Computed values

r²SCAN+rVV10 predicts that YCeK2Te4 (P2/m) has an energy above hull (E_hull) of 4 meV/atom, an E_coh of 4.23 eV/atom, a calculated density of 4.67 g/cm^3 and a spin-orbit-corrected formation energy per atom of -1.654 eV/atom. r2SCAN gives Mo11W (Immm) a N(E_F) with SOC of 0.52 per eV per atom. r²SCAN+rVV10 gives U2AcRb3Te6 (C2/m) a number of electrons in occupied 5f states per U atom of 3.2, a mean energy of the filled uranium 5f states measured from the valence band edge of -0.18 eV, a number of electrons in occupied 5s states per Te atom of 1.7, a mean energy of the filled tellurium 5s states measured from the valence band edge of -10.99 eV, a number of electrons in occupied 5p states per Te atom of 4.7 and a mean energy of the filled tellurium 5p states measured from the valence band edge of -2.64 eV. r2SCAN gives InAu4Sc (C2/m) a resistivity–mean free path product along the worst axis of 17.1 ×10⁻¹⁶ Ω m². r²SCAN+rVV10 gives PbSe (Pm-3m) a free-carrier plasma frequency of 2.86 eV, an rms Fermi velocity ⟨v_F²⟩^(1/2) of 5.02 ×10⁵ m/s and an electrical resistivity times electron MFP of 33.4 ×10⁻¹⁶ Ω m². r2SCAN predicts that AuPd14Cr (P4/mmm) has a resistivity–mean free path product along the worst axis of 9.03 ×10⁻¹⁶ Ω m² and a spin polarisation of the current of 3 %. r²SCAN+rVV10 shifted to the HSE06 gap gives C10H12CdN10O12 (P-1) an E_onset (direct absorption, α = 1/μm) of 4.68 eV, a theoretical absorption onset relative to the band gap of 0.10 eV, an E_onset (direct absorption, α = 10/μm) of 4.93 eV, an α at 589 nm (direct transitions only) of 0.00 per μm and a limiting efficiency of a 0.5-micrometre-thick solar cell based on the direct absorption spectrum of 0.0 %. r²SCAN+rVV10 gives K8OI3Cl3 (R-3m) a shortest K–O bond length of 2.63 Å, a shortest K–Cl bond length of 3.12 Å and a shortest K–I bond length of 3.43 Å.